GGA-PBEsol gives SnSi2Ge3 (Imm2) (+1.2% biaxial strain parallel to (001)) a V/N of 24 Å³ per atom.